r2SCAN with HSE06 band edges run on Au3Hf/Al2O3 interface (remark: a learned potential made the glass; doubtful) finished: Schottky barrier height for holes = 4.01 eV
r2SCAN with hybrid band edges run on Ge2Ta2O9 on GaN (remark: a learned potential made the glass) finished: valence-edge offset (barrier for holes) = 1.64 eV
r2SCAN+rVV10 with HSE06 band edges run on cubic YB12(110) on top of cubic PbS(110) (remark: this method failed a lab check: a barrier's change between two metals on one substrate) finished: Schottky barrier height for holes = 0.713 eV
r2SCAN with hybrid band edges run on Ba0.6Si0.4O1.4 on 4H-SiC (remark: a learned potential made the glass) finished: valence-edge offset (barrier for holes) = 2.07 eV
r2SCAN with HSE06 band edges run on Pt3Os/ZrO2 interface (remark: a learned potential made the glass; doubtful) finished: Schottky barrier height for holes = 3.00 eV
r2SCAN with hybrid band edges run on amorphous BaO on GaN (remark: a learned potential made the glass) finished: valence-edge offset (barrier for holes) = -0.112 eV
r2SCAN with HSE06 band edges run on Hf3Pt/HfO2 interface (remark: a learned potential made the glass; doubtful) finished: Schottky barrier height for holes = 4.47 eV
r2SCAN with hybrid band edges run on TiO1.22N0.52 on 4H-SiC (remark: a learned potential made the glass) finished: valence-edge offset (barrier for holes) = 0.777 eV
r2SCAN+rVV10 with HSE06 band edges run on monolayer PbI2 in contact with Co(0001) (remark: the sheet didn't stay whole; this method failed a lab check: a barrier's change between two contacts, against spectra) finished: Schottky barrier height for holes = 2.01 eV
r2SCAN with HSE06 band edges run on PtY/HfSiO4 interface (remark: a learned potential made the glass; doubtful) finished: Schottky barrier height for holes = 5.11 eV
r2SCAN with HSE06 band edges run on IrRh on amorphous Al2O3 (remark: a learned potential made the glass; doubtful) finished: Schottky barrier height for holes = 3.47 eV